Calculated properties

binary-encounter-Bethe (BEB) theory on G0W0 levels//ωB97X-D3(BJ) gives gaseous SiCpCl3 (name: trichloro(cyclopentadienyl)silane) (remark: not checked against measurements) a Maxwellian electron-impact ionization rate coefficient at T_e = 2 eV of 5.7e-16 m³/s, a Maxwellian electron-impact ionization rate coefficient at T_e = 3 eV of 4.8e-15 m³/s, a Maxwellian electron-impact ionization rate coefficient at T_e = 5 eV of 3.2e-14 m³/s and a Maxwellian electron-impact ionization rate coefficient at T_e = 10 eV of 1.7e-13 m³/s.